Within MS2, V₂HfSrO₈ (C2/m) is found to have a calculated energy gap of 3.44 eV. ordered Mg₀.₅Cd₀.₅O (R3̄m) was studied in hybrid DFT (HSE06), where its calculated energy gap equals 2.87 eV. Sc3Pb2 (R-3m) was studied in HISS, where its calculated energy gap equals 0.00 eV. ordered Zn₀.₅Cd₀.₂₅Hg₀.₂₅S₀.₇₅Se₀.₂₅ (Amm2) was studied in hybrid DFT (HSE06), where its calculated energy gap equals 1.57 eV.